Relaxed structures from a DFT study of atomic O adsorbed on Si-terminated IrSi(011) (axes b < a < c) precovered with 2.5 OH per nm²

They can include metastable forms and reference structures, such as a clean host or a free molecule. Learned potentials proposed many of the starting structures, and made any amorphous part.

A slab (H4Ir48O5Si48), relaxed in rev-vdW-DF2 with the first 48 atoms held:
105
Lattice="13.176 0 0 -5.5698 11.9409 0 0 0 22.5" pbc="T T F"
Si 6.923 2.416 6
Si -0.296 2.818 6
Si 2.237 5.401 6
Si 8.194 5.803 6
Si -2.449 8.386 6
Si 3.507 8.788 6
Si 6.04 11.371 6
Si -1.179 11.774 6
Ir 0.398 0.6 6.788
Ir 4.62 2.107 6.788
Ir 8.888 3.585 6.788
Ir -0.066 5.092 6.788
Ir 4.201 6.571 6.788
Ir 8.423 8.078 6.788
Ir -0.485 9.556 6.788
Ir 3.737 11.063 6.788
Ir 6.696 0.194 7.05
Ir 10.963 1.672 7.05
Ir 2.009 3.179 7.05
Ir 6.277 4.657 7.05
Ir -2.677 6.164 7.05
Ir 1.59 7.643 7.05
Ir 5.812 9.15 7.05
Ir -3.096 10.628 7.05
Si 2.703 0.961 7.837
Si 8.66 1.364 7.837
Si 11.193 3.947 7.837
Si 3.973 4.349 7.837
Si 6.506 6.932 7.837
Si -0.713 7.334 7.837
Si 1.82 9.917 7.837
Si 7.777 10.319 7.837
Si 12.434 0.724 8.916
Si 5.215 1.126 8.916
Si 7.747 3.709 8.916
Si 0.528 4.111 8.916
Si 3.061 6.694 8.916
Si 9.018 7.096 8.916
Si -1.625 9.68 8.916
Si 4.331 10.082 8.916
Ir 10.131 0.415 9.704
Ir 1.222 1.894 9.704
Ir 5.444 3.401 9.704
Ir 9.712 4.879 9.704
Ir 0.758 6.386 9.704
Ir 5.025 7.864 9.704
Ir -3.929 9.371 9.704
Ir 0.339 10.849 9.704
Ir 7.506 1.497 9.875
Ir 2.824 4.483 9.896
Ir 7.117 5.954 9.885
Ir -1.855 7.484 9.869
Ir 2.419 8.928 9.902
Ir 6.635 10.458 9.906
Ir -2.259 11.919 9.9
Ir -1.352 3.01 9.963
Si 3.518 2.264 10.711
Si 9.488 2.646 10.699
Si -1.175 5.294 10.693
Si 4.816 5.627 10.698
Si 7.314 8.232 10.714
Si 2.617 11.225 10.699
Si -4.554 11.592 10.724
Si 0.122 8.615 10.758
Si 0.077 2.046 11.855
Si 6.071 2.471 11.912
Si 8.601 5.059 11.931
Si 1.387 5.433 11.874
Si 3.853 8.048 11.884
Si -3.254 8.431 11.874
Si -0.758 11.03 11.937
Si 5.193 11.408 11.934
Ir -2.535 6.211 12.432
Ir 6.85 0.252 12.474
Ir 10.902 1.782 12.474
Ir 2.141 3.21 12.5
Ir 6.266 4.804 12.487
Ir 5.922 9.178 12.53
Ir 1.54 7.756 12.555
Ir -3.101 10.766 12.559
Ir 4.171 1.295 12.737
Ir 8.34 2.822 12.719
Ir -0.576 4.177 12.694
Ir 3.639 5.778 12.722
Ir 3.252 10.237 12.704
Ir 7.97 7.269 12.764
Ir -1.023 8.818 12.803
Ir 7.459 11.785 12.777
Si 1.847 1.018 13.405
Si 5.617 6.947 13.382
Si 8.186 9.545 13.383
Si -0.38 6.6 13.545
Si 9.035 0.588 13.597
Si 4.38 3.584 13.6
Si 10.308 3.935 13.611
Si 0.979 9.973 13.629
O -0.205 5.301 14.518
O 4.578 3.635 15.243
O 9.06 0.513 15.259
O 10.351 4.057 15.26
O 0.941 10.125 15.276
H -2.022 4.55 15.54
H 1.552 10.796 15.636
H 9.47 1.275 15.708
H 4.277 2.857 15.743

A slab (H4Ir48O5Si48), relaxed in rev-vdW-DF2 with the first 48 atoms held:
105
Lattice="13.176 0 0 -5.5698 11.9409 0 0 0 22.5" pbc="T T F"
Si 6.923 2.416 6
Si -0.296 2.818 6
Si 2.237 5.401 6
Si 8.194 5.803 6
Si -2.449 8.386 6
Si 3.507 8.788 6
Si 6.04 11.371 6
Si -1.179 11.774 6
Ir 0.398 0.6 6.788
Ir 4.62 2.107 6.788
Ir 8.888 3.585 6.788
Ir -0.066 5.092 6.788
Ir 4.201 6.571 6.788
Ir 8.423 8.078 6.788
Ir -0.485 9.556 6.788
Ir 3.737 11.063 6.788
Ir 6.696 0.194 7.05
Ir 10.963 1.672 7.05
Ir 2.009 3.179 7.05
Ir 6.277 4.657 7.05
Ir -2.677 6.164 7.05
Ir 1.59 7.643 7.05
Ir 5.812 9.15 7.05
Ir -3.096 10.628 7.05
Si 2.703 0.961 7.837
Si 8.66 1.364 7.837
Si 11.193 3.947 7.837
Si 3.973 4.349 7.837
Si 6.506 6.932 7.837
Si -0.713 7.334 7.837
Si 1.82 9.917 7.837
Si 7.777 10.319 7.837
Si 12.434 0.724 8.916
Si 5.215 1.126 8.916
Si 7.747 3.709 8.916
Si 0.528 4.111 8.916
Si 3.061 6.694 8.916
Si 9.018 7.096 8.916
Si -1.625 9.68 8.916
Si 4.331 10.082 8.916
Ir 10.131 0.415 9.704
Ir 1.222 1.894 9.704
Ir 5.444 3.401 9.704
Ir 9.712 4.879 9.704
Ir 0.758 6.386 9.704
Ir 5.025 7.864 9.704
Ir -3.929 9.371 9.704
Ir 0.339 10.849 9.704
Ir 7.518 1.518 9.87
Ir -1.382 2.969 9.906
Ir 2.815 4.475 9.89
Ir 7.117 5.95 9.88
Ir -1.865 7.461 9.898
Ir 6.634 10.456 9.891
Ir -2.261 11.921 9.902
Ir 2.459 8.98 9.958
Si 3.514 2.264 10.716
Si 9.495 2.641 10.748
Si -1.184 5.252 10.737
Si 4.821 5.619 10.675
Si 7.311 8.231 10.712
Si 0.119 8.62 10.691
Si 2.632 11.264 10.683
Si -4.563 11.6 10.733
Si 0.058 2.097 11.889
Si 6.074 2.482 11.921
Si 8.584 5.081 11.882
Si 1.369 5.429 11.916
Si 3.915 7.989 11.896
Si -3.276 8.416 11.886
Si -0.79 11.031 11.938
Si 5.207 11.407 11.872
Ir 6.829 0.24 12.412
Ir 1.548 7.751 12.44
Ir 2.139 3.209 12.515
Ir 6.26 4.817 12.468
Ir 5.932 9.179 12.496
Ir 10.915 1.787 12.575
Ir -2.54 6.209 12.55
Ir -3.119 10.758 12.556
Ir 4.169 1.309 12.746
Ir 3.643 5.766 12.669
Ir -1.025 8.783 12.713
Ir 3.231 10.141 12.677
Ir 8.324 2.84 12.801
Ir -0.53 4.287 12.765
Ir 7.946 7.253 12.754
Ir 7.45 11.792 12.784
Si 1.834 1.019 13.397
Si 10.322 3.997 13.418
Si 8.158 9.537 13.386
Si 8.978 0.611 13.518
Si 4.375 3.597 13.613
Si -0.297 6.584 13.621
Si 5.622 6.917 13.586
Si 0.946 9.904 13.585
O 3.592 11.269 14.511
O 5.445 6.922 15.242
O 0.989 9.995 15.236
O 4.51 3.603 15.259
O -0.153 6.577 15.268
H 1.783 10.495 15.527
H 4.856 4.433 15.639
H 0.274 7.367 15.648
H 5.782 7.701 15.716

A slab (H4Ir48O5Si48), relaxed in rev-vdW-DF2 with the first 48 atoms held:
105
Lattice="13.176 0 0 -5.5698 11.9409 0 0 0 22.5" pbc="T T F"
Si 6.923 2.416 6
Si -0.296 2.818 6
Si 2.237 5.401 6
Si 8.194 5.803 6
Si -2.449 8.386 6
Si 3.507 8.788 6
Si 6.04 11.371 6
Si -1.179 11.774 6
Ir 0.398 0.6 6.788
Ir 4.62 2.107 6.788
Ir 8.888 3.585 6.788
Ir -0.066 5.092 6.788
Ir 4.201 6.571 6.788
Ir 8.423 8.078 6.788
Ir -0.485 9.556 6.788
Ir 3.737 11.063 6.788
Ir 6.696 0.194 7.05
Ir 10.963 1.672 7.05
Ir 2.009 3.179 7.05
Ir 6.277 4.657 7.05
Ir -2.677 6.164 7.05
Ir 1.59 7.643 7.05
Ir 5.812 9.15 7.05
Ir -3.096 10.628 7.05
Si 2.703 0.961 7.837
Si 8.66 1.364 7.837
Si 11.193 3.947 7.837
Si 3.973 4.349 7.837
Si 6.506 6.932 7.837
Si -0.713 7.334 7.837
Si 1.82 9.917 7.837
Si 7.777 10.319 7.837
Si 12.434 0.724 8.916
Si 5.215 1.126 8.916
Si 7.747 3.709 8.916
Si 0.528 4.111 8.916
Si 3.061 6.694 8.916
Si 9.018 7.096 8.916
Si -1.625 9.68 8.916
Si 4.331 10.082 8.916
Ir 10.131 0.415 9.704
Ir 1.222 1.894 9.704
Ir 5.444 3.401 9.704
Ir 9.712 4.879 9.704
Ir 0.758 6.386 9.704
Ir 5.025 7.864 9.704
Ir -3.929 9.371 9.704
Ir 0.339 10.849 9.704
Ir 7.517 1.503 9.906
Ir -1.369 2.97 9.918
Ir 2.824 4.474 9.88
Ir 7.105 5.939 9.885
Ir -1.863 7.479 9.908
Ir 2.424 8.936 9.924
Ir 6.626 10.448 9.881
Ir -2.268 11.908 9.886
Si 3.514 2.255 10.698
Si 9.503 2.642 10.724
Si -1.164 5.262 10.7
Si 4.808 5.627 10.714
Si 7.305 8.232 10.706
Si 0.126 8.619 10.742
Si 2.623 11.22 10.706
Si -4.565 11.595 10.723
Si 1.434 5.423 11.83
Si 0.12 2.056 11.929
Si 6.07 2.481 11.928
Si 8.539 5.094 11.87
Si 3.903 8.037 11.924
Si -3.307 8.471 11.898
Si -0.829 11.007 11.859
Si 5.229 11.4 11.866
Ir 6.801 0.229 12.517
Ir 2.163 3.211 12.476
Ir 6.237 4.815 12.507
Ir -2.606 6.158 12.497
Ir 5.95 9.188 12.489
Ir -3.153 10.803 12.524
Ir 10.949 1.795 12.564
Ir 1.547 7.734 12.597
Ir 4.153 1.283 12.714
Ir -0.512 4.291 12.732
Ir 3.66 5.801 12.737
Ir 7.95 7.294 12.731
Ir 7.452 11.78 12.746
Ir 8.341 2.846 12.768
Ir -1.013 8.847 12.77
Ir 3.274 10.245 12.753
Si 9.056 0.588 13.372
Si 10.344 3.972 13.402
Si 0.96 9.959 13.426
Si 1.854 0.999 13.62
Si 4.35 3.575 13.609
Si 5.646 6.965 13.615
Si 8.148 9.562 13.627
Si -0.121 6.431 13.659
O -1.535 7.133 14.193
O 1.869 1.165 15.276
O 4.45 3.621 15.269
O 5.657 7.112 15.273
O 8.255 9.623 15.285
H 3.915 2.939 15.72
H 1.469 0.422 15.765
H 5.258 6.361 15.751
H 7.756 8.927 15.751

A slab (H4Ir48O5Si48), relaxed in rev-vdW-DF2 with the first 48 atoms held:
105
Lattice="13.176 0 0 -5.5698 11.9409 0 0 0 22.5" pbc="T T F"
Si 6.923 2.416 6
Si -0.296 2.818 6
Si 2.237 5.401 6
Si 8.194 5.803 6
Si -2.449 8.386 6
Si 3.507 8.788 6
Si 6.04 11.371 6
Si -1.179 11.774 6
Ir 0.398 0.6 6.788
Ir 4.62 2.107 6.788
Ir 8.888 3.585 6.788
Ir -0.066 5.092 6.788
Ir 4.201 6.571 6.788
Ir 8.423 8.078 6.788
Ir -0.485 9.556 6.788
Ir 3.737 11.063 6.788
Ir 6.696 0.194 7.05
Ir 10.963 1.672 7.05
Ir 2.009 3.179 7.05
Ir 6.277 4.657 7.05
Ir -2.677 6.164 7.05
Ir 1.59 7.643 7.05
Ir 5.812 9.15 7.05
Ir -3.096 10.628 7.05
Si 2.703 0.961 7.837
Si 8.66 1.364 7.837
Si 11.193 3.947 7.837
Si 3.973 4.349 7.837
Si 6.506 6.932 7.837
Si -0.713 7.334 7.837
Si 1.82 9.917 7.837
Si 7.777 10.319 7.837
Si 12.434 0.724 8.916
Si 5.215 1.126 8.916
Si 7.747 3.709 8.916
Si 0.528 4.111 8.916
Si 3.061 6.694 8.916
Si 9.018 7.096 8.916
Si -1.625 9.68 8.916
Si 4.331 10.082 8.916
Ir 10.131 0.415 9.704
Ir 1.222 1.894 9.704
Ir 5.444 3.401 9.704
Ir 9.712 4.879 9.704
Ir 0.758 6.386 9.704
Ir 5.025 7.864 9.704
Ir -3.929 9.371 9.704
Ir 0.339 10.849 9.704
Ir 7.519 1.509 9.895
Ir -1.372 2.976 9.907
Ir 2.826 4.485 9.895
Ir 7.115 5.958 9.89
Ir -1.87 7.467 9.896
Ir 2.437 8.94 9.88
Ir 6.618 10.438 9.896
Ir -2.249 11.921 9.879
Si 3.504 2.272 10.721
Si 9.498 2.654 10.735
Si -1.171 5.258 10.736
Si 4.819 5.628 10.723
Si 0.14 8.616 10.677
Si 2.618 11.227 10.722
Si -4.557 11.604 10.67
Si 7.314 8.231 10.769
Si 0.135 2.114 11.932
Si 6.101 2.518 11.931
Si 8.59 5.144 11.89
Si 1.422 5.481 11.92
Si 3.92 8.094 11.886
Si -3.295 8.472 11.922
Si -0.73 11.063 11.917
Si 5.241 11.426 11.886
Ir -3.074 10.81 12.426
Ir 6.847 0.286 12.53
Ir 10.97 1.835 12.547
Ir 2.179 3.244 12.531
Ir 6.285 4.847 12.54
Ir 1.592 7.831 12.467
Ir -2.51 6.249 12.552
Ir 5.965 9.216 12.576
Ir 4.181 1.322 12.728
Ir -1.013 8.817 12.671
Ir 7.502 11.798 12.668
Ir 8.369 2.884 12.794
Ir -0.481 4.328 12.774
Ir 3.676 5.83 12.759
Ir 8.009 7.339 12.825
Ir 3.28 10.277 12.761
Si 9.074 0.621 13.391
Si 10.357 4.043 13.394
Si 5.654 7 13.435
Si 1.877 0.989 13.605
Si 4.375 3.601 13.633
Si -0.272 6.639 13.606
Si 0.965 9.952 13.61
Si 8.191 9.648 13.717
O 1.853 0.875 15.248
O -4.55 9.994 15.188
O 4.541 3.607 15.277
O -0.079 6.787 15.251
O 0.884 10.064 15.255
H -4.014 11.903 15.515
H 0.46 9.305 15.698
H 4.114 2.87 15.751
H -0.393 6.054 15.808

A slab (H4Ir48O5Si48), relaxed in rev-vdW-DF2 with the first 48 atoms held:
105
Lattice="13.176 0 0 -5.5698 11.9409 0 0 0 22.5" pbc="T T F"
Si 6.923 2.416 6
Si -0.296 2.818 6
Si 2.237 5.401 6
Si 8.194 5.803 6
Si -2.449 8.386 6
Si 3.507 8.788 6
Si 6.04 11.371 6
Si -1.179 11.774 6
Ir 0.398 0.6 6.788
Ir 4.62 2.107 6.788
Ir 8.888 3.585 6.788
Ir -0.066 5.092 6.788
Ir 4.201 6.571 6.788
Ir 8.423 8.078 6.788
Ir -0.485 9.556 6.788
Ir 3.737 11.063 6.788
Ir 6.696 0.194 7.05
Ir 10.963 1.672 7.05
Ir 2.009 3.179 7.05
Ir 6.277 4.657 7.05
Ir -2.677 6.164 7.05
Ir 1.59 7.643 7.05
Ir 5.812 9.15 7.05
Ir -3.096 10.628 7.05
Si 2.703 0.961 7.837
Si 8.66 1.364 7.837
Si 11.193 3.947 7.837
Si 3.973 4.349 7.837
Si 6.506 6.932 7.837
Si -0.713 7.334 7.837
Si 1.82 9.917 7.837
Si 7.777 10.319 7.837
Si 12.434 0.724 8.916
Si 5.215 1.126 8.916
Si 7.747 3.709 8.916
Si 0.528 4.111 8.916
Si 3.061 6.694 8.916
Si 9.018 7.096 8.916
Si -1.625 9.68 8.916
Si 4.331 10.082 8.916
Ir 10.131 0.415 9.704
Ir 1.222 1.894 9.704
Ir 5.444 3.401 9.704
Ir 9.712 4.879 9.704
Ir 0.758 6.386 9.704
Ir 5.025 7.864 9.704
Ir -3.929 9.371 9.704
Ir 0.339 10.849 9.704
Ir 7.512 1.5 9.882
Ir 2.826 4.481 9.899
Ir 7.112 5.945 9.88
Ir -1.862 7.485 9.857
Ir 2.423 8.936 9.908
Ir 6.629 10.452 9.904
Ir -2.258 11.916 9.88
Ir -1.354 3.005 9.983
Si 3.522 2.256 10.712
Si 9.481 2.652 10.719
Si -1.175 5.297 10.676
Si 4.817 5.623 10.709
Si 7.315 8.232 10.706
Si 0.119 8.617 10.735
Si 2.61 11.227 10.713
Si -4.548 11.587 10.704
Si 0.075 2.033 11.867
Si 6.07 2.476 11.925
Si 8.589 5.052 11.922
Si 1.392 5.425 11.871
Si 3.857 8.051 11.887
Si -3.314 8.448 11.916
Si -0.761 11.027 11.929
Si 5.213 11.375 11.888
Ir -2.544 6.216 12.402
Ir 6.831 0.253 12.515
Ir 10.904 1.764 12.5
Ir 2.135 3.198 12.494
Ir 6.256 4.804 12.513
Ir 1.534 7.757 12.536
Ir 5.936 9.165 12.518
Ir -3.1 10.771 12.506
Ir 4.164 1.294 12.74
Ir -0.58 4.179 12.673
Ir 3.632 5.782 12.73
Ir 7.961 7.261 12.722
Ir 3.246 10.226 12.736
Ir 7.458 11.745 12.733
Ir 8.344 2.842 12.757
Ir -1.051 8.799 12.76
Si 9.05 0.578 13.401
Si 1.839 0.984 13.398
Si 5.62 6.957 13.392
Si -0.386 6.603 13.517
Si 4.366 3.572 13.605
Si 10.312 3.972 13.607
Si 8.174 9.531 13.606
Si 0.941 9.946 13.614
O -0.218 5.31 14.499
O 10.36 4.166 15.242
O 4.481 3.487 15.255
O 8.308 9.443 15.255
O 0.815 10.039 15.264
H -1.992 4.638 15.498
H 4.997 4.189 15.685
H -4.293 10.105 15.674
H 1.224 10.817 15.679

A slab (H4Ir48O4Si48), relaxed in rev-vdW-DF2 with the first 48 atoms held:
104
Lattice="13.176 0 0 -5.5698 11.9409 0 0 0 22.5" pbc="T T F"
Si 6.923 2.416 6
Si -0.296 2.818 6
Si 2.237 5.401 6
Si 8.194 5.803 6
Si -2.449 8.386 6
Si 3.507 8.788 6
Si 6.04 11.371 6
Si -1.179 11.774 6
Ir 0.398 0.6 6.788
Ir 4.62 2.107 6.788
Ir 8.888 3.585 6.788
Ir -0.066 5.092 6.788
Ir 4.201 6.571 6.788
Ir 8.423 8.078 6.788
Ir -0.485 9.556 6.788
Ir 3.737 11.063 6.788
Ir 6.696 0.194 7.05
Ir 10.963 1.672 7.05
Ir 2.009 3.179 7.05
Ir 6.277 4.657 7.05
Ir -2.677 6.164 7.05
Ir 1.59 7.643 7.05
Ir 5.812 9.15 7.05
Ir -3.096 10.628 7.05
Si 2.703 0.961 7.837
Si 8.66 1.364 7.837
Si 11.193 3.947 7.837
Si 3.973 4.349 7.837
Si 6.506 6.932 7.837
Si -0.713 7.334 7.837
Si 1.82 9.917 7.837
Si 7.777 10.319 7.837
Si 12.434 0.724 8.916
Si 5.215 1.126 8.916
Si 7.747 3.709 8.916
Si 0.528 4.111 8.916
Si 3.061 6.694 8.916
Si 9.018 7.096 8.916
Si -1.625 9.68 8.916
Si 4.331 10.082 8.916
Ir 10.131 0.415 9.704
Ir 1.222 1.894 9.704
Ir 5.444 3.401 9.704
Ir 9.712 4.879 9.704
Ir 0.758 6.386 9.704
Ir 5.025 7.864 9.704
Ir -3.929 9.371 9.704
Ir 0.339 10.849 9.704
Ir 7.52 1.505 9.898
Ir -1.377 2.971 9.908
Ir 2.819 4.478 9.892
Ir 7.12 5.956 9.882
Ir -1.866 7.462 9.896
Ir 2.437 8.941 9.879
Ir 6.638 10.46 9.899
Ir -2.256 11.928 9.903
Si 3.52 2.268 10.733
Si 9.505 2.645 10.738
Si -1.174 5.254 10.742
Si 4.82 5.63 10.682
Si 7.3 8.241 10.729
Si 0.135 8.618 10.687
Si 2.623 11.223 10.722
Si -4.559 11.607 10.74
Si 0.1 2.138 11.892
Si 6.107 2.505 11.926
Si 8.601 5.112 11.876
Si 1.4 5.483 11.917
Si 3.946 8.07 11.918
Si -3.257 8.445 11.882
Si -0.752 11.063 11.932
Si 5.257 11.443 11.891
Ir 6.849 0.27 12.536
Ir 2.174 3.255 12.535
Ir 6.277 4.847 12.473
Ir 1.601 7.825 12.458
Ir 10.968 1.839 12.594
Ir -2.52 6.24 12.555
Ir 5.961 9.227 12.557
Ir -3.085 10.786 12.557
Ir 3.671 5.82 12.684
Ir -1.004 8.802 12.696
Ir 4.203 1.341 12.772
Ir 8.365 2.878 12.789
Ir -0.492 4.337 12.784
Ir 7.97 7.284 12.766
Ir 3.291 10.261 12.757
Ir 7.496 11.836 12.807
Si 9.071 0.608 13.392
Si 1.878 1.056 13.398
Si 10.35 4.042 13.418
Si 8.193 9.571 13.397
Si 4.4 3.642 13.619
Si -0.278 6.633 13.623
Si 5.644 6.955 13.6
Si 0.976 9.944 13.587
O 0.836 9.904 15.25
O 4.547 3.661 15.267
O -0.116 6.656 15.268
O 5.49 6.919 15.262
H 4.882 4.503 15.63
H 0.253 7.486 15.627
H 5.921 7.641 15.75
H 1.18 10.676 15.732
